Relaxed structures from a DFT study of Pd on Sn's site in SnO2 (P42/mnm)

They can include metastable forms, forms that only their symmetry keeps from distorting, and reference structures, such as a clean host or a free molecule. Many lattices were held, and may come from another functional. Learned potentials proposed many of the starting structures, and made any amorphous part.

A supercell with the defect (80 O, 1 Pd and 39 Sn atoms, charge -1, net moment 1 μB), relaxed in HSE06:
120
Lattice="9.5191 -4.7596 -6.4013 -4.7596 -9.5191 6.4013 -9.5191 4.7596 -6.4013" pbc="T T T"
O 0.966 -0.969 -11.092
O 1.479 -3.346 -9.575
O -1.469 -1.457 -9.583
Sn 0.017 -0.017 -9.615
O -3.294 1.456 -9.606
O -3.841 -5.678 -8.01
O -0.931 -3.845 -7.996
O 3.834 -3.846 -7.991
Sn -2.391 -2.381 -8.002
Sn 2.376 -2.388 -7.99
O -3.852 -0.919 -7.999
O 0.926 -0.929 -7.983
O -5.696 0.936 -8.006
O -3.321 -8.081 -6.402
O -1.473 -6.238 -6.401
O 3.303 -6.216 -6.401
Sn -4.764 -4.768 -6.405
Sn -0.016 -4.772 -6.398
Sn 4.768 -4.756 -6.399
O -3.309 -3.305 -6.403
O 1.449 -3.311 -6.391
O 6.207 -3.289 -6.407
O -6.225 -1.452 -6.403
O -1.467 -1.461 -6.402
Sn -4.773 0.017 -6.406
Sn 0 0 -6.401
O -8.053 1.444 -6.395
O -3.304 1.466 -6.412
O -5.658 -8.619 -4.801
O -0.921 -8.605 -4.794
O 3.847 -8.583 -4.811
Sn -7.105 -7.17 -4.817
Sn -2.408 -7.172 -4.806
Sn 2.379 -7.139 -4.803
Sn 7.168 -7.109 -4.806
O -3.836 -5.678 -4.802
O 0.918 -5.684 -4.8
O 5.678 -5.674 -4.795
O -5.674 -3.83 -4.801
O -0.934 -3.846 -4.803
O 3.828 -3.837 -4.799
Sn -7.138 -2.38 -4.8
Sn -2.391 -2.38 -4.802
Sn 2.366 -2.379 -4.792
O -8.604 -0.933 -4.798
O -3.85 -0.918 -4.808
O 0.914 -0.918 -4.797
O -5.697 0.919 -4.803
Sn -7.15 2.386 -4.782
O -1.421 -11.008 -3.173
Sn 0.005 -9.53 -3.198
Sn 4.763 -9.511 -3.208
O -3.3 -8.053 -3.181
O 1.46 -8.063 -3.203
O 6.219 -8.054 -3.212
O -6.204 -6.22 -3.208
O -1.46 -6.225 -3.21
O 3.296 -6.213 -3.201
Sn -9.511 -4.772 -3.204
Sn -4.75 -4.756 -3.201
Sn -0.01 -4.763 -3.2
Sn 4.752 -4.747 -3.198
O -8.056 -3.306 -3.2
O -3.3 -3.294 -3.191
O 1.445 -3.299 -3.193
O -10.979 -1.465 -3.19
O -6.22 -1.456 -3.199
O -1.459 -1.466 -3.22
Sn -9.523 -0.008 -3.193
Sn -4.764 0.011 -3.203
O -3.339 1.489 -3.229
Sn 2.39 -11.905 -1.619
O 0.937 -10.438 -1.598
O -5.674 -8.602 -1.604
O -0.91 -8.601 -1.594
O 3.844 -8.587 -1.603
Sn -7.125 -7.141 -1.609
Sn -2.369 -7.139 -1.599
Sn 2.378 -7.14 -1.601
O -8.587 -5.682 -1.602
O -3.826 -5.673 -1.598
O 0.915 -5.689 -1.6
O -10.437 -3.846 -1.606
O -5.678 -3.835 -1.602
O -0.923 -3.841 -1.6
Sn -11.927 -2.41 -1.595
Sn -7.139 -2.38 -1.599
Sn -2.352 -2.347 -1.595
Sn 2.345 -2.349 -1.585
O -8.607 -0.936 -1.59
O -3.838 -0.914 -1.607
O 0.897 -0.901 -1.6
O -1.456 -10.985 0.011
O 3.294 -10.964 -0.006
Sn 0.014 -9.536 0.004
O -3.292 -8.058 0.001
O 1.465 -8.067 0.002
O -10.966 -6.23 0.006
O -6.209 -6.208 -0.011
O -1.45 -6.214 0.001
Sn -9.527 -4.763 -0.002
Sn 0.004 -4.751 0.004
Sn -4.744 -4.747 -0.003
O -8.063 -3.302 0
O -3.287 -3.281 -0.001
O -1.438 -1.438 0.001
Pd 0 0 0
O 0.937 -10.456 1.605
O -5.686 -8.59 1.581
O -0.907 -8.6 1.598
Sn -7.136 -7.131 1.589
Sn -2.369 -7.139 1.601
O -8.593 -5.672 1.59
O -3.828 -5.675 1.594
O -0.919 -3.841 1.609
O -1.466 -10.975 3.205
Sn -4.776 -9.502 3.214
O -3.29 -8.063 3.182
O -6.238 -6.173 3.173
O -5.725 -8.55 4.69
